Simulation summary

Meep, on r²SCAN with the gap of HSE06 gives cubic Y2Pt2O7 (space group Fd-3m) (gap: HSE06, wavelength: 225, period: 100, width: 30, height: 150) an extinction ratio of the wire grid at 225 nm of 43.4 dB and a pass-axis transmittance of the wire grid at 225 nm of 33 %.